| compound | case | method | remark | cadmium-111 principal hyperfine constant smallest in magnitude [MHz] | cadmium-111 principal hyperfine constant of middle magnitude [MHz] | cadmium-111 principal hyperfine constant largest in magnitude [MHz] |
|---|---|---|---|---|---|---|
| wurtzite GaN | (Cd_Ga + In_Ga) complex, charge 0, spin 1/2, about Cs symmetry, nucleus: Cd with 4 N at 2.14 to 2.25 Å, part of the defect, 2.25 Å from the atom with the most spin | hybrid DFT (HSE06) | the isotropic part lacks core polarization | 348 | 482 | 501 |